- Hf4CN3 (Cmmm): WC calculated electronic band gap 0.0 eV